- Ir(C2H4)2(acac)* on Ir(111) with 6.2 pre-adsorbed CH3* per nm², 1.61 nm² cell, acac: acetylacetonate: rev-vdW-DF2 Ir–C bond length in the adsorbate 2.11 Å, longest C-C bond length in the adsorbate 1.50 Å, Ir–O bond length in the adsorbate 2.04 Å, C–O bond length in the adsorbate 1.29 Å